Calculated properties

| crystal | system | theory | remark | result |
|---|---|---|---|---|
| gaseous C2H6 | name: ethane | ωB97M-V without VV10//ωB97X-D3(BJ) | - | μ 0.00 D; orientationally averaged static electronic polarizability 4.28 Å^3 |
| amorphous In-Ga-Zn-O (In:Ga:Zn = 2:2:1) | O atom (bonded to 3 Ga at 1.81 to 1.90 Å), quenched sample no. 2, free of defects | r2SCAN with semicore states | such values missed their lab check; a learned potential made the glass | ¹⁷O quadrupole coupling C_Q (eQV_zz/h) 5.88 MHz |
| parallel bilayer WS2 on the sliding pathway with initial state AbA BcB and final state AbA CaC | in-plane lattice strained +2% along both axes, site letters run upward, cations lowercase and anions uppercase | r2SCAN+rVV10 | not checked against measurements | γDW (shear, Frenkel-Kontorova) 0.926 eV/nm; tensile domain wall energy γDW from the Frenkel-Kontorova model 1.488 eV/nm; tensile domain wall width (Frenkel-Kontorova model) 6.76 nm |
| a 3-atom In cluster on Cu(111) | lowest form found, unreacted with the surface | r2SCAN+rVV10 | this method missed its lab check | energy released per atom when isolated adatoms aggregate into the cluster (positive if exothermic) 0.03 eV; dissociation energy for loss of one atom as an isolated adatom 0.10 eV; average binding energy per atom of the supported cluster, free-atom reference (positive = bound) 2.96 eV |
| amorphous In-Zn oxide (In:Zn = 1:1) | O atom (bonded to 2 In and 2 Zn; 3.02 Å from the defect) at an O vacancy holding one H (charge +1; as H on metal; the missing O was bonded to 1 In and 3 Zn; nearest metals Zn at 1.9 Å, In at 1.9 Å, Zn at 2.1 Å, Zn at 2.6 Å and Zn at 3.3 Å) | LAK on r2SCAN geometries | such values missed their lab check; a learned potential made the glass | ¹⁷O quadrupole coupling C_Q (eQV_zz/h) 3.42 MHz |
| substitutional fluorine impurity (F_O) in an amorphous oxide of Ga and Zn in the atomic ratio 5:1 | site: O, original bonds: O–Ga 1.83 Å, O–Ga 1.84 Å, O–Ga 1.92 Å | HSE06 | a learned potential made the glass; not checked against measurements; one site in one model | O vacancy filling energy relative to ½F2 (q = 0 empty, q = +1 filled, EF at the CBM, negative if exothermic) -2.43 eV; O vacancy filling energy relative to ½F2 (q = +2 empty, q = +1 filled, EF at the CBM, negative if exothermic) -4.96 eV |
| Bi_6 cluster supported on a MoS2 monolayer | most favorable adsorption geometry found, cluster unreacted with the surface | r2SCAN+rVV10 | this method missed its lab check | energy released per atom when isolated adatoms aggregate into the cluster (positive if exothermic) 1.78 eV; average binding energy per atom of the supported cluster, free-atom reference (positive = bound) 2.10 eV; dissociation energy into adsorbed 4-atom and 2-atom clusters 1.39 eV; dissociation energy into adsorbed 3-atom and 3-atom clusters 2.48 eV |
| silicon at the Σ3 (111) coherent twin boundary with a [1-10] tilt axis in fcc iridium | solute coverage of 1.3 nm⁻² | RPBE | the same calculation in r2SCAN missed its lab check | segregation energy at the most favorable segregation site, referenced to the lowest-energy bulk Ir site (negative means segregation is favorable) -0.12 eV |
| (3 NH2 + 1 NH3) per 4 top Al atoms on AlN(0001) | reaction N-H* + Ru(cymene)(chd) → N-Ru(cymene)(chd·H)* (Ru(cymene)(chd) = (1,3-cyclohexadiene)(p-cymene)ruthenium), A = 1.00 nm² per cell | optB88-vdW//r2SCAN+rVV10 | r2SCAN+rVV10 missed its lab check on barriers; a higher saddle may lie on the way; a lower path may exist; crowded by its periodic images; the polar slab has an unscreened field | Ea from the adsorbed state 2.22 eV; transition-state energy relative to the separated reactants 1.09 eV |
| loss of one H atom from adsorbed NH2 to the surface, forming NH* and H*, on Si-terminated NbSi2(10-12) | - | optB88-vdW//rev-vdW-DF2 | the same calculation in rev-vdW-DF2 missed its lab check; the surface itself rearranges | activation energy (Ea) relative to the adsorbed reactant state 1.28 eV |
| amorphous InGaZnO4 quenched at 3 K/ps | O atom (bonded to 1 In, 1 Ga and 2 Zn; 3.37 Å from the defect) at an O vacancy (charge 0; the missing O was bonded to 1 In, 1 Ga and 2 Zn; nearest metals Zn at 1.7 Å, Ga at 1.8 Å, Zn at 2.3 Å, In at 2.4 Å and Zn at 2.9 Å) | LAK on r2SCAN geometries | such values missed their lab check; a learned potential made the glass | ¹⁷O quadrupole coupling C_Q (eQV_zz/h) 1.70 MHz |
| NH3* on Mo(111) | - | detailed balance with unit sticking on r2SCAN+rVV10//rev-vdW-DF2 | the same calculation in rev-vdW-DF2 missed its lab check on binding energies | log10 k_des (s⁻¹) at 200 °C 3.1; log10 k_des (s⁻¹) at 300 °C 5.1; log10 k_des (s⁻¹) at 400 °C 6.5 |